First-principles data

| compound | symmetry | case | method | result |
|---|---|---|---|---|
| (Ag0.75Cu0.25)2CdGeS4 | Pmn2_1 | disordered solid solution | r2SCAN | heat of mixing 6.9 meV/atom; regular-solution interaction parameter 0.148 eV per shared site; density ρ 4.76 g/cm^3; excess volume relative to Vegard's law -0.2 % |
| Cu2ZrIn0.5Al0.5 | Fm-3m | disordered solid solution | r2SCAN | heat of mixing 1.5 meV/atom; regular-solution interaction parameter 0.024 eV per shared site; density ρ 7.69 g/cm^3; excess volume relative to Vegard's law 0.1 % |
| LuV0.5Ni0.5O3 | Pnma | random alloy | r2SCAN+U | heat of mixing -98.6 meV/atom; regular-solution interaction parameter -1.972 eV per shared site; net spin magnetization 0.30 μ_B/atom; density ρ 8.57 g/cm^3; excess volume relative to Vegard's law 1.4 % |
| CdSTe (25% Te) | P6_3mc | disordered solid solution | r2SCAN+rVV10 | heat of mixing 22.4 meV/atom; regular-solution interaction parameter 0.238 eV per shared site; density ρ 5.15 g/cm^3; excess volume relative to Vegard's law -0.4 % |
| MnPd0.75Ni0.25 | P4/mmm | disordered solid solution | r2SCAN | heat of mixing 32.1 meV/atom; regular-solution interaction parameter 0.342 eV per shared site; net spin magnetization 0.00 μ_B/atom; density ρ 8.83 g/cm^3; excess volume relative to Vegard's law -0.8 % |
| Ca4Bi0.467P1.533O | I4/mmm | disordered solid solution | r2SCAN+rVV10 | heat of mixing 16.6 meV/atom; regular-solution interaction parameter 0.324 eV per shared site; density ρ 3.38 g/cm^3; excess volume relative to Vegard's law 0.3 % |
| Ti0.938Ir0.062O2 | Pbca | disordered solid solution | r2SCAN | heat of mixing 13.5 meV/atom; regular-solution interaction parameter 0.690 eV per shared site; density ρ 4.57 g/cm^3; excess volume relative to Vegard's law 0.1 % |
| (Y0.375Lu0.625)2O3 | Ia-3 | disordered solid solution | r2SCAN | heat of mixing 2.7 meV/atom; regular-solution interaction parameter 0.029 eV per shared site; density ρ 7.76 g/cm^3; excess volume relative to Vegard's law 0.0 % |